{"compound": "bare Ge(100), with buckled dimers (p(2×2))", "system": "band of the Ge-N stretch of N bonded to two C and Ge (the higher in wavenumber of 2 such; one mode per cell) at the reacting site after the step Hf(NEtMe)4 → Hf(NEtMe)3* + NEtMe*, 1.3 nm² cell", "method": "r2SCAN+rVV10", "remark": "the product may have lower forms", "d_avg of the bonds involved in the stretching mode [Å]": 1.875, "bond-parallel Cartesian force constant k∥ between the two bonded atoms [eV/Å²]": 13.9, "band composition (share of the assigned motion) [%]": 38}
{"compound": "amorphous InGaZnO4 with 6.9 OH per nm²", "system": "band of the O-H stretch of hydrogen-bonded OH bonded to Ga (one mode per cell) at the reacting site after the step O-SnMe3* + H2O → O-SnMe2(OH)* + CH4 (earlier: SnMe4 binds at O-H and loses Me as CH4), 1.2 nm² cell", "method": "rev-vdW-DF2", "remark": "one small patch, and a learned potential made the glass; the product may have lower forms", "d_avg of the bonds involved in the stretching mode [Å]": 0.992}